At the DFT (LDA) level, ordered K<sub>0.5</sub>Na<sub>0.5</sub>CuTe (No. 164) (remark: doubtful: it includes the strain energy of another functional's geometry) shows a ΔE<sub>f</sub> of -0.52 eV atom⁻¹.